Calculated properties

Mo1 O9 Sr3 Ta2 (No. 164) by r2SCAN+U → calculated band gap including spin-orbit coupling 0.00 eV
Ge1 Se4 Sr3 (No. 25) by r2SCAN+rVV10 → electron DOS effective mass 1.3 m_e, effective density of states at the conduction band edge at 300 K 3.7e+19 cm⁻³, energy separation to the next conduction band 1.54 eV, effective mass (holes) 0.66 m_e, valence-band density-of-states effective mass 2.0 m_e, VB effective density of states at 300 K 6.9e+19 cm⁻³